Within transition-state theory on optB88-vdW//r²SCAN+rVV10 (no better than guessing on published processes), the initial uptake of tetrakis(tert-butoxo)hafnium after the inhibitor acetylacetone (enol) (100 Pa; a layer with a one-molecule gap in each cell wherever it stays) on clean Cu(111) surface versus an a-HfO2 surface with 6.7 OH groups per nm² (precursor pressure at the surface 10 Pa) (remark: r2SCAN+rVV10 missed its lab check on sticking probabilities; first steps on ideal surfaces, not a film's selectivity; one patch of a glass that a learned potential made; the limits are for a further step that takes 1 s or no time; this approach missed its lab check on selectivity; uptake on Cu(111) may be too high; uptake on HfO2 is rough) is found to have a lower limit of log_10[R_uptake(Cu(111))/R_uptake(HfO2)] at 250 °C of 13.6, a lower limit of log_10[R_uptake(Cu(111))/R_uptake(HfO2)] at 350 °C of 10.2, an upper limit of the common logarithm of the uptake rate on Cu(111) divided by that on HfO2, 250 °C of 16.6 and an upper limit of the common logarithm of the uptake rate on Cu(111) divided by that on HfO2, 350 °C of 14.6.